Simulation summary

monoclinic Nb4 Ru5 Ta1 (space group P2/m), under uniaxial strain of +1.6% in the [001] direction by DFT (PBEsol) (remark: doubtful) -> strain energy Es 2.767 meV per atom
orthorhombic Ag1 In3 Ni1 Rh1 (space group Amm2), (001) biaxial strain, ε = -1% by DFT (PBEsol) (remark: doubtful) -> strain energy Es 2.150 meV per atom